DFT results

According to HISS, a Rh substitutional on Si in Mg₂SiO₄ (magnesium orthosilicate) in Cmc2₁ (1 in 6) has a calculated ε(lowest unoccupied) − ε(highest occupied) of 2.804 eV, a total magnetic moment per cell of 1 μB and a highest spin magnetic moment among all atomic sites of 0.651 μB.

At the r²SCAN level, Cd₃HgTe₄ in I4̄2m shows a unit cell dimension a of 6.560 angstrom and a c-axis length of 13.13 angstrom.

At the LDA level, Ni₂AlO₄ in I4₁/amd shows an average DOS within approximately ±0.4 eV of the Fermi level of 0.580 states/eV per atom, a spin polarisation near the Fermi level of 70.61 % and a highest spin magnetic moment among all atomic sites of 1.124 μB.

At the optB86b-vdW level, an Al substitutional on Zn in V₇Zn in R3̄m (1 in 4) shows an average DOS within approximately ±0.4 eV of the Fermi level of 1.252 states/eV per atom.

At the optB88-vdW level, a neutral interstitial H atom in V₂TaNb₂C₅ in C2/m (30-atom cell) shows an average DOS within approximately ±0.4 eV of the Fermi level of 0.418 states/eV per atom.

At the HISS level, TaFe (110) in Pm3̄m (10.7 Å film) (remark: doubtful: it includes the strain energy of another functional's geometry) shows a specific surface energy of 2.84 J m-2.

According to BLYP, a neutral missing Cd atom (site 3 of 3) in Pb₄Cd₃SnSe₈ in Pm (32-atom cell, from the pure elements) (remark: doubtful: it includes the strain energy of another functional's geometry) has a formation energy of 1.24 eV.

At the HSE06 level, BaSrCrO₄ (010) in P2₁/m (11.5 Å film) shows a calculated VBM–CBM gap of 3.08 eV.

According to r²SCAN, a neutral S antisite on the Se site (next to 4 Cd) in Cd₂Zn₆S₅Se₃ in P3m1 (48-atom cell) has an average nearest-neighbor outward relaxation at the defect site of -0.086 angstrom and a max. displacement of host atoms of 0.132 angstrom.

According to r2SCAN+D3(BJ)-ATM, an Au substitutional on Pd (6-fold site) in MgPd₃O₆ in Cmmm (1 in 12) has a total magnetic moment per cell of 1 μB and a highest spin magnetic moment among all atomic sites of 0.303 μB.

At the LDA level, a nanosheet of Pt₄S₂Se₃Te₃ in Cm (1 layer) (remark: doubtful) shows a VBM depth below vacuum of 4.46 eV.

According to LDA, Ba₂CN₂Br₂ in C2/m has a m_e* of 0.42 m_e.